Calculated properties

We ran optB88-vdW//r2SCAN+rVV10 on the reaction Hf(NMe2)4 → C8H23HfN4* + H* (by C-H scission; Hf(NMe2)4 = tetrakis(dimethylamido)hafnium) at a full inhibitor layer of C6H6 (bound by C6H6 → C6H5* + ½ H2; 2.7 per nm²) on W (110), bare (1.48 nm² cell) (remark: not checked against measurements) and found that its E$_{TS}$ − E(separated reactants) is 0.48 eV, its ΔE‡ (from the adsorbed state) is 1.56 eV and its transition-state energy difference between the inhibited and uninhibited surfaces (inhibited − uninhibited, each at its best site) is 3.40 eV.
We ran HSE06-D3(BJ)//r2SCAN+rVV10 on the reaction [C4H10O2Si]H* + MoCl5 → [C4H10O2Si]MoCl4* + HCl at a full inhibitor layer of butyltrihydroxysilane (bound by Si(nBu)(OH)3 + H* → SiC4H11O2* + H2O; 2.8 per nm²), less one molecule per cell, on amorphous SiO2 with 4.1 OH per nm² (1.45 nm² cell) (remark: not checked against measurements; an unconfirmed saddle; one patch of a glass that a learned potential made; the slab has a lower form) and found that its E$_{TS}$ − E(separated reactants) is -0.27 eV and its ΔE‡ (from the adsorbed state) is 1.18 eV.
We ran r2SCAN+rVV10 on the reaction SiH3(NiPr2) → SiH3* + NiPr2* (SiH3(NiPr2) = (diisopropylamino)silane) at a full inhibitor layer of butanethiol (bound by BuSH → C4H9S* + ½ H2; 5.7 per nm²) on Ru (0001), bare (1.57 nm² cell) (remark: not checked against measurements; from a constrained structure, not a true saddle; the inhibitors move aside, over an unknown barrier) and found that its E$_{TS}$ − E(separated reactants) is 5.15 eV, its ΔE‡ (from the adsorbed state) is 5.56 eV and its transition-state energy difference between the inhibited and uninhibited surfaces (inhibited − uninhibited, each at its best site) is 8.07 eV.
When the reaction N-H* + Ru(EtCp)2 → N-Ru(EtCp)* + EtCpH (Ru(EtCp)2 = bis(ethylcyclopentadienyl)ruthenium) at a full inhibitor layer of butyltrihydroxysilane (bound by Si(nBu)(OH)3 + NH2* → SiC4H11O3* + NH3; 3.4 per nm²), less one molecule per cell, on amorphous Si3N4 with 4.3 NH2 and 4.3 NH per nm² (1.16 nm² cell) is calculated with r2SCAN+rVV10 (remark: not checked against measurements; an unconfirmed saddle; its edge-sharing tetrahedra may be unusually reactive; one patch of a glass that a learned potential made; the reference layer relaxed to a lower form; the slab has a lower form), the E$_{TS}$ − E(separated reactants) is 2.35 eV, the ΔE‡ (from the adsorbed state) is 3.60 eV and the transition-state energy difference between the inhibited and uninhibited surfaces (inhibited − uninhibited, each at its best site) is 0.73 eV.
When the reaction Hf(NMe2)4 → HfC8H24N4(H)* (in which the surface's O-H bond parts, with what it took from the surface in brackets; Hf(NMe2)4 = tetrakis(dimethylamido)hafnium) at a full inhibitor layer of 3-hexyne (bound by hexyne + H* → C6H11*; 2.5 per nm²) on amorphous HfO$_2$ surface bearing 6.7 OH groups per nm² (1.19 nm² cell) is calculated with ωB97M-V//r2SCAN+rVV10 (remark: not checked against measurements; one patch of a glass that a learned potential made), the E$_{TS}$ − E(separated reactants) is 0.14 eV, the ΔE‡ (from the adsorbed state) is 0.99 eV and the transition-state energy difference between the inhibited and uninhibited surfaces (inhibited − uninhibited, each at its best site) is 2.78 eV.
We ran rev-vdW-DF2//r2SCAN+rVV10 on the reaction SiH3Cl → SiH3* + Cl* on amorphous Al$_2$O$_3$ surface bearing 7.2 OH groups per nm² (1.11 nm² cell) (remark: r2SCAN+rVV10 missed its lab check on barriers; a lower path may exist; one patch of a glass that a learned potential made; the slab has a lower form) and found that its E$_{TS}$ − E(separated reactants) is 0.30 eV.